- anorpiment (arsenic(III) sulfide): hybrid DFT (HSE06) theoretical band-gap energy 2.63 eV; vs experiment: As2S3 (amorphous): optical gap = 2.32 eV (300 K, liquid quenched)